crystal; case; functional; remark; result
a-InGaZnO (In:Ga:Zn = 1:4:1); "O atom (neighbours Ga at 1.85 Å (which has 4 O), Ga at 1.88 Å (4 O), Ga at 1.89 Å (4 O); 2.5 Å from the defect) at an O vacancy holding one H (charge +1; as H on metal; the missing O was bonded to 3 Ga; nearest metals Ga at 1.8 Å, Ga at 2.0 Å, Ga at 2.5 Å, Ga at 3.4 Å and In at 3.6 Å)"; LAK ΔSCF on r2SCAN geometries; "not checked against measurements; a learned potential made the glass; without the cell's charged background, about 0.2 eV higher per unit of positive charge"; core-level O 1s binding-energy shift (relative to its element's mean in the defect-free film) 1.04 eV
gaseous BCl(OH2); name: aquachloroboron; binary-encounter-Bethe (BEB) theory on G0W0 levels//ωB97X-D3(BJ); this method missed its lab check; peak total electron-impact ionization cross section 7.62 Å²